Simulation summary

DFT-HSE06 predicts that Al2Te2BrCl [No. 8] has a theoretical direct band gap of 3.10 eV, a theoretical E_gap with SO coupling of 2.71 eV and a theoretical minimum direct band gap with spin-orbit coupling of 2.97 eV.